Simulation summary

DFT-HSE06 run on HfO2 (space group Pca21), Sr on Hf's site next to Ta on Hf's site, charge 0, spin 1/2, about C1 symmetry, nucleus: O with 1 O at 2.08 Å and 4 Hf at 2.19 to 2.31 Å, 2.08 Å from the atom with the most spin (remark: this charge is never the stable one; the electron may be partly the host's own) finished: ¹⁷O HFC principal value Aii (lowest in magnitude) = -15.9 MHz, oxygen-17 hyperfine interaction tensor eigenvalue with the middle absolute value = -16.4 MHz, oxygen-17 hyperfine interaction tensor eigenvalue farthest from zero = -192 MHz, core-polarization contribution to the ¹⁷O isotropic hyperfine coupling constant = 49.9 MHz
LAK on r²SCAN geometries run on amorphous phase of In-Ga-Zn-O with 2:1:1 cation stoichiometry, O atom (bonded to 4 In; 3.72 Å from the defect) at interstitial H (charge +1; as a hydroxyl; nearest metals Zn at 2.5 Å, In at 2.5 Å, Ga at 2.7 Å, In at 2.7 Å and In at 2.9 Å) (remark: such values missed their lab check; a learned potential made the glass; includes a lasting rearrangement of the glass) finished: ¹⁷O quadrupolar coupling constant C_Q = -3.17 MHz
r²SCAN+rVV10 run on monoclinic P21/c Hf0.5Zr0.5O2 co-doped with Sc (9.38%) and P (9.38%) on the cation sublattice, unstressed, disorder represented by a single Hf13Zr13Sc3P3O64 quasirandom cell finished: effective coordination number (ECN) of Sc = 5.8, mean bond length of scandium atoms = 2.106 angstrom, effective coordination number (ECN) of Hf = 6.3, mean bond length of hafnium atoms = 2.107 angstrom, effective coordination number (ECN) of Zr = 6.4, mean bond length of zirconium atoms = 2.128 angstrom
rev-vdW-DF2 run on SiH3SiH2/Si-terminated CoSi2(111) with an Co precoverage of 5.4 nm⁻², supercell area of 1.12 nm² (remark: this method missed its lab check on clean surfaces; a bond is so stretched that an adsorbate may be little more than its pieces) finished: ΔE_ads relative to the clean surface (positive = weaker adsorption) = -1.66 eV